Compound; Space group; System; Functional; Theoretical min. direct gap [eV]
YAl3N4; I-42m; -; HSE06; 4.264
Mg4ZnSe5; R3m; at 6 GPa; HSE06; 3.393